Calculated properties

Crystal; Case; Functional; Remark; ε(-1/-2) − E_VBM, 4H-SiC [eV]; -1/-2 ionization level below the CBM of 4H-SiC [eV]; ε(-1/-2) − E_VBM, a-SiO2 [eV]; Conduction band minimum of amorphous SiO2 minus the (-1/-2) charge transition level [eV]
interstitial C near the interface of nitrided SiO2 on the polar faces of 4H-SiC; 1.8 Å into the amorphous SiO2 from interface 1, the Si face, (0001), of 4H-SiC against nitrided SiO2, bonded to 1 C + 1 H at charge +2, bonded to 1 C + 2 Si at charge -2; HSE06 hybrid DFT; "one site in one model; one charge is only metastable; not converged with the cell's size; this method missed its lab check"; 3.34; -0.20; 5.88; 1.59